First-principles data

Ti3Ru3Ir2RhAl3 in Imm2
functional: DFT-LDA
remark: doubtful: it includes the strain energy of another functional's geometry
mixing energy relative to TiRuRhAl and TiRuIrAl in the F-43m structure: 0.488 meV/atom